{"compound": "clean buckled-dimer Ge(100)-p(2×2)", "system": "reaction MeOH → OMe* + H* (dissociative adsorption), 1.28 nm² slab cell", "method": "r2SCAN+rVV10", "H-Ge distance at the transition state (a bond that the reaction forms) [Å]": 1.75, "O-Ge distance at the transition state (a bond that the reaction forms) [Å]": 1.94, "H-O distance at the transition state (a bond that the reaction breaks) [Å]": 1.45, "lower bound on the transition state's imaginary frequency [cm-1]": 1112}